formula & symmetry & case & method & result \\
\hline
Zn$_{3}$HgSSe$_{2}$Te & Pm, #6 & - & optB86b-vdW & energy of formation -0.47 eV per atom \\
cadmium tin oxide (CdSn$_{3}$O$_{4}$) & P4mm, #99 & same cell size and shape as MgSn$_{3}$O$_{4}$ & rev-vdW-DF2 & mean distance to the nearest neighbour 2.219 Å; mean distance from the Cd site to its 4 nearest neighbours 2.205 Å \\
tantalum niobium sulfide (TaNb$_{3}$S$_{8}$) & P2/m, #10 & - & PBE+D3(BJ) & volume 18.9 Å³ per atom \\
BaLaTi2O6 & Fm-3m & - & r2SCAN & Poisson's ratio (Hill average) 0.264; longitudinal speed of sound in a polycrystal 7.319 km/s; transverse speed of sound in a polycrystal 4.143 km/s; elastic Debye temperature 591.9 K \\
PbGeP$_{2}$ & P3m1, #156 & - & PBE+D3(BJ) & lowest optical phonon at the zone centre (negative if imaginary) 44.27 cm⁻¹ \\
Nb$_{2}$CN & Imm2, #44 & (010) plane strained biaxially by +3% & PBE & longest distance from C to its first shell of neighbours 2.311 Å; strain normal to the (010) plane -0.827 % \\
lanthanum yttrium aluminum oxide (LaY$_{5}$Al$_{2}$O$_{12}$) & Cm, #8 & sheared by +3.38% between the [001] and [010] axes & HSE06@PBE & computed band gap 6.10 eV \\
Sc$_{2}$B$_{3}$As$_{5}$ & Fmm2, #42 & 0.5 GPa & LDA & volume 15.2 Å³ per atom \\